Calculated properties

- Hg<sub>2</sub>Pd<sub>3</sub> in C2/m, no. 12: PBEsol electronic density of states near the Fermi level (within about 0.2 eV) 0.412 states/eV per atom, VRH shear modulus G 37.10 GPa, E<sub>Hill</sub> 103.0 GPa, Poisson's ratio (Voigt–Reuss–Hill average) 0.389, polycrystalline P-wave velocity 3.746 km/s, transverse elastic wave velocity in the polycrystal 1.597 km/s
- Ti2CuAg3 in P-6m2, +0.75% biaxial strain in the (11-20) plane: SevenNet-l3i5 (machine-learned potential) average volume per atom 16.5 A^3/atom
- Ti<sub>2</sub>AgAl<sub>3</sub> in P3m1, no. 156: AM05 electronic density of states near the Fermi level (within about 0.2 eV) 0.718 states/eV per atom
- ordered Hf<sub>0.5</sub>Zr<sub>0.5</sub>Co<sub>2</sub> in F-43m, no. 216: HSEsol theoretical E<sub>g</sub> 0.00 eV
- ordered In<sub>0.5</sub>Al<sub>0.5</sub>P in P-4m2, no. 115, (001) plane strained biaxially by +3%, remaining dimensions unchanged: r2SCAN avg. NN distance r<sub>NN</sub> 2.475 Å, smallest first-neighbour distance of indium 2.584 Å, distance from indium to the furthest atom in its first coordination sphere 2.584 Å
- Zn<sub>2</sub>PCl<sub>2</sub> in C2/m, no. 12: r2SCAN average Zn-site bond length (2 nearest neighbors) 2.305 Å
- BaAgAu<sub>2</sub>Zn in I-4m2, no. 119: PBEsol incompressibility 67 GPa
- ordered Mg<sub>0.5</sub>Cd<sub>0.5</sub>O in R-3m, no. 166, (0001)-plane biaxial strain: +2%: r2SCAN theoretical E<sub>g</sub> 1.86 eV